{"formula": "H3PO4-assisted Si(NH2)F2-N(SiH3)2 + H2O reaction (aqueous Si–N cleavage, silicon nitride cluster model)", "case": "3 additional explicit water molecules, 1 M etchant, associative mechanism", "xc": "r2SCAN-D4/SMD//B3LYP-D4", "remark": "this method missed its lab check; probably overstates the barrier, as another protonated group would leave first; another of the molecules may react from a side branch more easily; ωB97M-V's Si-N barriers are far below those from measured etch rates", "largest free energy barrier at 25 °C measured from the reactants or any preceding minimum [kJ/mol]": 35.2, "log10 of the pseudo-first-order Eyring rate constant per bond in s⁻¹ at 25 °C and 1 mol/L etchant": 6.6}
{"formula": "aqueous-phase reaction of F⁻ with Si(SiH3)(OH)2-SiH3 (Si cluster model) that breaks the Si-Si bond", "case": "cluster-continuum, 1 added explicit waters, etchant at 1 M, addition–elimination via an adduct", "xc": "r2SCAN-D4/SMD//B3LYP-D4", "remark": "this method missed its lab check; with so few waters the barrier may be far off", "largest free energy barrier at 25 °C measured from the reactants or any preceding minimum [kJ/mol]": 24.3, "log10 of the pseudo-first-order Eyring rate constant per bond in s⁻¹ at 25 °C and 1 mol/L etchant": 8.5}
{"formula": "the aqueous oxidation of the Zn-Te bond of Zn(OH)(H2O)2-TeH (a cluster model of ZnTe) by Br2", "case": "3 further explicit waters, etchant at 1 mol/L, multistep oxidation", "xc": "ωB97M-V/SMD//B3LYP-D4", "remark": "this method missed its lab check; the metal has fewer neighbors than in many solids, so may react far more easily than its film; the metal may hold too few waters; ωB97M-V's barriers on metals are below measured ones", "largest free energy barrier at 25 °C measured from the reactants or any preceding minimum [kJ/mol]": 15.1, "log10 of the pseudo-first-order Eyring rate constant per bond in s⁻¹ at 25 °C and 1 mol/L etchant": 10.1}
{"formula": "reaction of HF with Ga(OH)2(H2O)–AsH2 (model compound for GaAs) that cleaves the Ga–As linkage in aqueous solution", "case": "pathway with the entering group first bound to the metal, at 1 M etchant with 2 more explicit waters", "xc": "ωB97M-V/SMD//B3LYP-D4", "remark": "this method missed its lab check; the metal has fewer neighbors than in many solids, so may react far more easily than its film; the metal may hold too few waters; ωB97M-V's barriers on metals are below measured ones", "largest free energy barrier at 25 °C measured from the reactants or any preceding minimum [kJ/mol]": 79.0, "log10 of the pseudo-first-order Eyring rate constant per bond in s⁻¹ at 25 °C and 1 mol/L etchant": -1.0}
{"formula": "reaction of the HF2⁻ anion with SiF3–OSi(OH)3 (model compound for SiO2) that cleaves the Si–O linkage in water", "case": "explicit solvation by 6 further H2O, 1 mol dm⁻³ etchant, associative mechanism as an alternative to the lowest route found", "xc": "ωB97M-V/SMD//B3LYP-D4", "remark": "this method missed its lab check; rough, as a constrained structure stands in for a saddle", "largest free energy barrier at 25 °C measured from the reactants or any preceding minimum [kJ/mol]": 33.1}
{"formula": "aqueous reaction of water with the HfO2 model cluster Hf(OH)3-OHf(OH)3 that breaks the Hf–O bond", "case": "hydrolysis in pure water, 4 additional explicit water molecules", "xc": "ωB97M-V/C-PCM//B3LYP-D4", "remark": "this method missed its lab check; the metal has fewer neighbors than in many solids, so may react far more easily than its film; the metal may hold too few waters; ωB97M-V's barriers on metals are below measured ones; forms with a further bridge, which can be much lower, were left out", "largest free energy barrier at 25 °C measured from the reactants or any preceding minimum [kJ/mol]": 58.8, "log10 of the Eyring rate constant per bond (s⁻¹) in pure water at 25 °C": 2.5}
{"formula": "the aqueous cleavage of the Nb-N bond of NbO(OH)2-NHNbO(OH)2 (a cluster model of the oxidised surface of a nitride of Nb) by HF2⁻", "case": "3 further explicit waters, etchant at 1 mol/L, a path on which the metal first binds the new group", "xc": "ωB97M-V/C-PCM//B3LYP-D4", "remark": "this method missed its lab check; the vibrations don't confirm a saddle; the metal has fewer neighbors than in many solids, so may react far more easily than its film; the metal may hold too few waters; ωB97M-V's barriers on metals are below measured ones; forms with a further bridge, which can be much lower, were left out", "largest free energy barrier at 25 °C measured from the reactants or any preceding minimum [kJ/mol]": 35.6, "log10 of the pseudo-first-order Eyring rate constant per bond in s⁻¹ at 25 °C and 1 mol/L etchant": 6.6}
{"formula": "aqueous cleavage of the Hf-O bond of Hf(OH)3-OY(OH)2(H2O) (a cluster model of doped or mixed HfO2) by H3PO4", "case": "pathway with the entering group first bound to the metal, at 1 M etchant with 3 more explicit waters", "xc": "ωB97M-V/SMD//B3LYP-D4", "remark": "this method missed its lab check; the metal has fewer neighbors than in many solids, so may react far more easily than its film; the metal may hold too few waters; ωB97M-V's barriers on metals are below measured ones; forms with a further bridge, which can be much lower, were left out", "Gibbs energy of activation at 25 °C taken as the largest increase from the reactants or any preceding minimum on or off the reaction path [kJ/mol]": 48.7, "log10 of the pseudo-first-order Eyring rate constant per bond in s⁻¹ at 25 °C and 1 mol/L etchant": 4.3}